Crystal  Space group  Method  Remark  Energy of formation [eV/atom]
LiAlSn2O6  No. 146  DFT (PBEsol)  -  -2.11
Sr3Ni2MoO9  P63/mmc  PBE+U  -  -2.25
Ca3S2Se  No. 187  SCAN  -  -2.33
Fe2Ga  No. 65  BLYP  doubtful: it includes the strain energy of another functional's geometry  0.13
CaAl2ZrO6  No. 155  SevenNet-0+D3(BJ) (machine-learned potential)  -  -3.18
Pt5B  I4/mmm  DFT (PBE)  -  -0.02
Ga3SbSe3Te3  No. 8  DFT (PBE)  doubtful: it includes the strain energy of another functional's geometry  -0.28
AsSbSeTe2  Imm2  DFT (PBE)  doubtful: it includes the strain energy of another functional's geometry  0.07